Calculated properties

Task: estimate the r2SCAN+rVV10 result for Pd2In3 (space group P-3m1) (remark: doubtful).
Answer: density of electronic states g(E) within roughly 0.4 eV on either side of the Fermi level 0.297 states/eV per atom

Task: estimate the PBEsol result for Ni-site In in B2 NiAl (space group No. 221) (substitution level 1/16).
Answer: density of electronic states g(E) within roughly 0.4 eV on either side of the Fermi level 0.386 states/eV per atom

Task: estimate the HSE06 result for LaB$_2$C (space group No. 166).
Answer: density of electronic states g(E) within roughly 0.4 eV on either side of the Fermi level 0.227 states/eV per atom

Q: What does r2SCAN+SOC give for MoNi$_2$Si$_3$ (space group No. 160)?
A: The density of electronic states g(E) within roughly 0.4 eV on either side of the Fermi level is 0.454 states/eV per atom.

Task: estimate the HSE06 result for Y6C2N (space group C2/m).
Answer: density of electronic states g(E) within roughly 0.4 eV on either side of the Fermi level 0.494 states/eV per atom

Q: What does PBEsol give for Mo-site Mn (next to 12 Al) in WMo$_3$Cu$_2$Al$_{10}$ (space group No. 65) (substitution level 1/6)?
A: The density of electronic states g(E) within roughly 0.4 eV on either side of the Fermi level is 0.216 states/eV per atom, the near-E$_F$ spin polarization is 8.39 %, the total magnetization of the cell is 1.542 Bohr magnetons and the maximum local spin moment is 1.872 Bohr magnetons.

Task: estimate the HSE06 result for Sb-site Sn in Sr$_3$Pd$_4$Bi$_2$Sb$_2$ (space group No. 164) (doped with 16.7% tin).
Answer: density of electronic states g(E) within roughly 0.4 eV on either side of the Fermi level 0.301 states/eV per atom

Task: estimate the PBEsol result for Ba$_2$V$_5$O$_9$ (space group No. 123).
Answer: density of electronic states g(E) within roughly 0.4 eV on either side of the Fermi level 0.389 states/eV per atom

Task: estimate the MS-PBEl result for a neutral Mo-on-Te antisite (site 1 of 2) in ZrMo$_3$S$_6$Te$_2$ (space group No. 156) (supercell size: 36 atoms).
Answer: density of electronic states g(E) within roughly 0.4 eV on either side of the Fermi level 0.366 states/eV per atom

Task: estimate the HSE06 result for a neutral Al monovacancy (site 2 of 2) in Ag$_2$Al (space group No. 189) (supercell size: 27 atoms) (remark: doubtful).
Answer: density of electronic states g(E) within roughly 0.4 eV on either side of the Fermi level 0.182 states/eV per atom

Task: estimate the HSE06 result for Al-site Sn in AuCu3-type UAl$_3$ (substitution level 1/24) (remark: not the ground state).
Answer: density of electronic states g(E) within roughly 0.4 eV on either side of the Fermi level 0.386 states/eV per atom, near-E$_F$ spin polarization 10.55 % and maximum local spin moment 2.415 Bohr magnetons

Q: What does PBEsol give for Ti-site Pb (site 1 of 4) in Ti$_4$VC$_2$N$_3$ (space group No. 160) (substitution level 1/16)?
A: The density of electronic states g(E) within roughly 0.4 eV on either side of the Fermi level is 0.406 states/eV per atom.

Task: estimate the PBEsol result for Bi-site W in La$_3$BiO (space group No. 166) (substitution level 1/7).
Answer: density of electronic states g(E) within roughly 0.4 eV on either side of the Fermi level 0.918 states/eV per atom

Task: estimate the PBEsol result for TiWCo3Pt3 (space group P-4m2).
Answer: density of electronic states g(E) within roughly 0.4 eV on either side of the Fermi level 0.946 states/eV per atom, near-E$_F$ spin polarization -38.64 % and maximum local spin moment 1.420 Bohr magnetons

Task: estimate the LDA result for Al-site Ge in Zn$_7$Al (space group No. 225) (substitution level 1/4).
Answer: density of electronic states g(E) within roughly 0.4 eV on either side of the Fermi level 0.295 states/eV per atom

Task: estimate the rVV10 result for VHf$_2$Se$_4$S$_2$ (space group No. 12).
Answer: density of electronic states g(E) within roughly 0.4 eV on either side of the Fermi level 0.465 states/eV per atom, near-E$_F$ spin polarization 75.50 %, maximum local spin moment 1.231 Bohr magnetons and mixing enthalpy with respect to P$\bar{3}$1m VHf$_2$Se$_6$ and P$\bar{3}$1m VHf$_2$S$_6$ 1.112 meV atom⁻¹

Task: estimate the r2SCAN result for C-site N in Ta$_2$AlC MAX phase (space group No. 194) (substitution level 1/8).
Answer: density of electronic states g(E) within roughly 0.4 eV on either side of the Fermi level 0.308 states/eV per atom

Task: estimate the r2SCAN result for Ti2PdN (space group P63/mmc).
Answer: density of electronic states g(E) within roughly 0.4 eV on either side of the Fermi level 0.726 states/eV per atom

Q: What does HSE06 give for Cu-site Li in Sc$_3$Cu$_4$Ge$_4$ (space group No. 71) (doped with 12.5% lithium)?
A: The density of electronic states g(E) within roughly 0.4 eV on either side of the Fermi level is 0.187 states/eV per atom.

Q: What does r2SCAN+SOC give for HfTiZr$_8$In$_2$ (space group No. 12)?
A: The density of electronic states g(E) within roughly 0.4 eV on either side of the Fermi level is 1.134 states/eV per atom and the mixing enthalpy with respect to Cmmm HfZr$_4$In and Cmmm TiZr$_4$In is 2.097 meV atom⁻¹.

Task: estimate the r2SCAN+SOC result for a neutral In-on-Ga antisite (next to 4 N) in In$_3$Ga$_3$N$_4$As$_2$ (space group No. 8) (supercell size: 36 atoms).
Answer: density of electronic states g(E) within roughly 0.4 eV on either side of the Fermi level 0.065 states/eV per atom

Q: What does r2SCAN+D3(BJ) give for HfZr$_4$Se$_7$Te$_3$ (space group No. 156)?
A: The density of electronic states g(E) within roughly 0.4 eV on either side of the Fermi level is 0.194 states/eV per atom.

Task: estimate the r2SCAN+SOC result for neutral interstitial Zn in LaZnGa$_3$ (space group No. 107) (supercell size: 25 atoms).
Answer: density of electronic states g(E) within roughly 0.4 eV on either side of the Fermi level 0.289 states/eV per atom

Q: What does rev-vdW-DF2 give for AuAgIn$_4$ (space group No. 123)?
A: The density of electronic states g(E) within roughly 0.4 eV on either side of the Fermi level is 0.343 states/eV per atom.

Q: What does HSE06 give for Sr-site K in SrAu$_4$In (space group No. 216) (doped with 25% potassium)?
A: The density of electronic states g(E) within roughly 0.4 eV on either side of the Fermi level is 0.405 states/eV per atom.

Task: estimate the HSE06 result for a neutral Rh monovacancy (site 1 of 3) in Sr$_3$Rh$_8$B$_6$ (space group No. 69) (supercell size: 34 atoms).
Answer: density of electronic states g(E) within roughly 0.4 eV on either side of the Fermi level 0.222 states/eV per atom

Task: estimate the HSE06 result for Ba$_2$AgZn$_3$Sn$_4$ (space group No. 115).
Answer: density of electronic states g(E) within roughly 0.4 eV on either side of the Fermi level 0.282 states/eV per atom

Task: estimate the HSE06 result for Y$_4$SnTe$_4$ (space group No. 12).
Answer: density of electronic states g(E) within roughly 0.4 eV on either side of the Fermi level 0.071 states/eV per atom

Q: What does BEEF-vdW give for Ta2Pd9Zn (space group P4/mmm)?
A: The density of electronic states g(E) within roughly 0.4 eV on either side of the Fermi level is 0.517 states/eV per atom.

Q: What does r2SCAN give for Cr7Fe (space group R-3m)?
A: The density of electronic states g(E) within roughly 0.4 eV on either side of the Fermi level is 0.766 states/eV per atom, the near-E$_F$ spin polarization is 20.45 % and the maximum local spin moment is 2.254 Bohr magnetons.

Q: What does HSE06 give for Mg-site Li in MgNi$_2$In (space group No. 123) (substitution level 1/8) (remark: doubtful: it relaxed to a cell whose proportions differ from the given one's by over 8%)?
A: The density of electronic states g(E) within roughly 0.4 eV on either side of the Fermi level is 0.397 states/eV per atom.

Q: What does LDA give for La2PtNi3As4 (space group C222)?
A: The density of electronic states g(E) within roughly 0.4 eV on either side of the Fermi level is 0.500 states/eV per atom.